DFT results

With PBEsol, we obtain for AgY2Ge2 (P4/mbm) a DOS within ~0.2 eV of E_F of 0.499 states/eV per atom.
Calculations on full-Heusler LiIrGa2 ((001) plane strained biaxially by -3%) with rSCAN yield a DOS within ~0.2 eV of E_F of 0.357 states/eV per atom and an average electron speed at the Fermi level of 8.396 10⁵ m/s.
Calculations on Hf3TiCN3 (#99) ((110) plane strained biaxially by -2%) with MS2 yield a DOS within ~0.2 eV of E_F of 0.297 states/eV per atom.
Calculations on Sr2RuSnO6 (#87) (+1.6% uniaxial deformation along [001], cell otherwise fixed) with PBEsol yield a DOS within ~0.2 eV of E_F of 0.508 states/eV per atom, a degree of spin polarisation around E_F of -99.56 %, a maximum spin magnetic moment on a single atom of 1.381 μB, an energy relative to the unstrained structure of 2.738 meV/atom and a stress along the uniaxial loading direction (positive for tension) of 4.532 GPa.